First-principles data

| crystal | symmetry | theory | remark | formation energy per atom [eV per atom] |
|---|---|---|---|---|
| Zn6VTi | P4/mmm | PW91 | doubtful: it includes the strain energy of another functional's geometry | -0.15 |
| Ta6O13 | C2/m | SevenNet-0 (machine-learned potential) | - | -2.70 |
| HfTiNbVN4 | P2/m | PBE | - | -1.58 |
| TlSbSeTe | Pmm2 | PET-OMat-S (machine-learned potential) | doubtful: it includes the strain energy of another functional's geometry | -0.16 |
| La2CuO4 | Cmce | PBE | - | -2.60 |
| MnCoBa2O5 | Ima2 | PBE+U | - | -2.34 |
| PbAs2S4 | Pnma | PET-MAD-S 1.6 (machine-learned potential) | - | -0.30 |
| V3ReS4Se4 | P-6m2 | PBE+D3(BJ) | - | -0.70 |